DFT results

## Ta₂GaAlO₈ in Cm
HSE results
calculated E_g^dir: 6.032 eV

## Ge₆SnSe₈ in R-3, +2.4% [1-100]/[0001] shear strain
HSE results
calculated E_g^dir: 0.945 eV

## GaBPAs in R3m, +2.4% biaxial strain in the (0001) plane, other dimensions held
GW (G₀W₀@r²SCAN) results
calculated E_g^dir: 1.764 eV

## TaSn₂Sc₃Ca₃O₁₄ in P321, at 3 gigapascals
HSE results
calculated E_g^dir: 4.757 eV
direction-averaged hole mass m_h (harmonic mean): 1.640 m_0

## SnZnSSe in P6₃mc
rev-vdW-DF2 results
calculated E_g^dir: 1.000 eV

## Se₂S in P2₁
HSE06+D3 results
remark: doubtful: it relaxed to a cell whose proportions differ from the given one's by over 8%
calculated E_g^dir: 2.618 eV
direction-averaged hole mass m_h (harmonic mean): 1.131 m_0

## Cd₄SSe₃ in Pmm2, constrained to the Hg₄SSe₃ lattice
DFT-LDA results
calculated E_g^dir: 0.290 eV

## WCaO₄ in R-3m
r²SCAN results
calculated E_g^dir: 2.820 eV

## wolframite-type TaGaO₄, biaxial ε_∥ = +2%, (010) plane
r²SCAN results
calculated E_g^dir: 4.125 eV

## PbCd₂Se₂Te in P3m1, constrained to the Cd₂HgSe₂Te lattice
DFT-LDA results
calculated E_g^dir: 1.046 eV

## Zn₂Cd₄S₃Te₃ in Cm, (001) plane strained biaxially by +1%, remaining dimensions unchanged
GW (G₀W₀@r²SCAN) results
calculated E_g^dir: 1.130 eV

## Nb₂BiInO₈ in I-4
M06-SX results
calculated E_g^dir: 4.737 eV

## SrZnSi2O6 in R-3
DD-r²SCANH results
calculated E_g^dir: 7.613 eV

## TaPbNO₂ in Imma
HSE results
calculated E_g^dir: 1.820 eV
direction-averaged hole mass m_h (harmonic mean): 0.368 m_0

## BiSr₂SbO₆ in R-3, at 12 gigapascals
N12-SX results
calculated E_g^dir: 4.467 eV

## Cu₂SrO₂ in I4₁/amd, biaxial ε_∥ = +2%, (100) plane
DD-r²SCANH results
calculated E_g^dir: 3.454 eV
lab value: unstrained Cu2SrO2 (I41/amd): band gap 3.3 eV (298 K)